Computed values

Crystal, Space group, System, Method, Remark, Result, observed
LaMg2NbN4, "Pmn21, no. 31", Nb-site vacancy (V(Nb)), DD-RSH-CAM, further charges may be stable, transition level above valence band (-1/-5) 2.96 eV; transition level below conduction band (-1/-5) 1.00 eV, -
Gd2Si2O7, P21/c, "Gd and Si on each other's sites, charge: 0", DFT-r2SCAN, "ends as another defect, in which an exchanged atom lies far from the site that it was given", energy to exchange two nearby atoms 4.79 eV, -
Pb0.244Mg0.756Se, "Fm-3m, no. 225", random mixed crystal, r2SCAN+rVV10, -, volume 23 Å³ per atom, -
orthorhombic-I ZrO2, "Pbca, no. 61", "neutral Zr-site vacancy (V(Zr)), Zr-rich", DFT-r2SCAN, -, formation energy 15.7 eV, -
Ca5Si2N6, "C2/m, no. 12", "substitutional C on the N site (C(N)), site 4i at 0.36 0 0.07", r2SCAN with HSE06 band edges, -, transition level above valence band (+1/0) 0.34 eV; transition level below conduction band (+1/0) 3.38 eV; transition level above valence band (0/-1) 1.49 eV; transition level below conduction band (0/-1) 2.23 eV, -
Cs5Nb2S4Cl9, Immm, "O on Cl's site, site 8l at 0 0.25 0.13, in the growth that favours it most", r2SCAN+rVV10 with HSE06 band edges, -, formation energy with Fermi level at valence band top (charge +1) 1.48 eV; formation energy with Fermi level at valence band top (charge 0) 1.68 eV; formation energy with Fermi level at valence band top (charge -1) 2.79 eV, -
tetragonal Sr2MgMoO6, -, Mo-site vacancy (V(Mo)), DFT-HSE06, further charges may be stable, transition level above valence band (-2/-6) 2.72 eV; transition level below conduction band (-2/-6) 0.83 eV, -
BaCrF4 (100) surface, "I4/mcm, no. 140", "top layer 2 F, then BaCr", r2SCAN+U, -, moment within spheres of topmost atoms (Cr) 2.96 μB, -
PdGeS3, "C2/m, no. 12", "substitutional N on the S site (N(S)), site 4i at 0.13 0 0.97, in the growth that favours it most", r2SCAN+rVV10 with HSE06 band edges, -, formation energy with Fermi level in mid gap 3.05 eV, -
Ca(SCN)2, "C2/c, no. 15", substitutional Eu on the Ca site (Eu(Ca)), r2SCAN with HSE06 band edges, -, zero phonon line (electron capture at charge +1) 3.46 eV; relaxation energy (electron capture at charge +1) 0.39 eV; mean phonon energy (electron capture at charge +1) 63 meV; lower bound on the Huang Rhys factor (electron capture at charge +1) 6.3; classical barrier to nonradiative capture (electron capture at charge +1) 6.00 eV; emission peak if radiative (electron capture at charge +1) 3.07 eV, -
C8H6Br2CdN4 (001) surface, "Cmcm, no. 63", "top layer Br, then CdC8N4H6, from the bulk band edges", r2SCAN+rVV10, -, electron affinity 5.4 eV, -
B20 RuGe, P213, "(111) surface, ending in Ge over 3 Ru", DFT-r2SCAN, -, work function 4.9 eV, -
X2-Lu2SiO5 (001) surface, "C2/c, no. 15", "top layer Lu, then O and O, from the bulk band edges", DFT-r2SCAN, -, ionization energy 6.0 eV, -
BaZn(CO3)F2, "P63/m, no. 176", F on the O site (F(O)), r2SCAN with HSE06 band edges, further charges may be stable, zero phonon line (hole capture at charge -1) 3.68 eV; relaxation energy (hole capture at charge -1) 1.62 eV; mean phonon energy (hole capture at charge -1) 79 meV; classical barrier to nonradiative capture (hole capture at charge -1) 0.66 eV; emission peak if radiative (hole capture at charge -1) 2.06 eV; emission width at 300 K (hole capture at charge -1) 0.88 eV, -
BaAg2O2 (100) surface, "I41/amd, no. 141", "top layer a half-occupied layer of Ag, then BaAgO2", DFT-r2SCAN, -, empty surface states below conduction bottom 0.70 eV; tensile surface stress averaged over directions 1.0 N/m, -
SiC, "P63mc, no. 186", "Ru diffusing interstitially, 4H, charge state 0", DFT-HSE06, -, migration barrier (within the (0 0 1) plane) 1.70 eV, -
CdZn4Te4Se (010) surface, "Imm2, no. 44", "top layer Te, then Zn and Zn, from the bulk band edges", DFT-HSE06, -, electron affinity 3.7 eV, -
LaHBrF, "R-3m, no. 166", -, r2SCAN+rVV10, -, nearest neighbours (La–H) 2.34 Å; nearest neighbours (La–F) 2.47 Å; nearest neighbours (La–Br) 3.08 Å, -
wurtzite AlN, "P63mc, no. 186", substitutional Be on the Al site (Be(Al)), DFT-HSE06, -, net spin moment (charge 0) 1 μB; net spin moment (charge -1) 0 μB, -
TiC0.233N0.767, "Fm-3m, no. 225", random mixed crystal, DFT-r2SCAN, -, mixing energy -22.1 meV/atom; interaction parameter -0.247 eV per shared site; density 5.30 g/cm³; volume above Vegard's law 0.0 %, -
Cu2HgSiS4, Pmn21, -, r2SCAN with HSE06 band edges, -, p type limit above valence band 0.16 eV; n type limit below conduction band 0.68 eV, -
CdZn4Te4S, "Imm2, no. 44", "neutral Zn-site vacancy (V(Zn)), site 4d at 0 0.2 0.05, Zn-rich", r2SCAN+rVV10, -, formation energy 2.6 eV, -
Th3P4-type Zr3N4, -, "substitutional C on the N site (C(N)), in equilibrium with the phases into which the crystal would decompose", r2SCAN with HSE06 band edges, -, formation energy with Fermi level at valence band top (charge +1) 3.28 eV; formation energy with Fermi level at valence band top (charge 0) 4.76 eV; formation energy with Fermi level at valence band top (charge -1) 4.78 eV, -
CuAu-type CuInS2 (112) surface, -, "top layer S, then CuIn, from the bulk band edges", DFT-r2SCAN, -, ionization energy 5.2 eV, CuInS2 (I-42d): ionisation energy 5.05 eV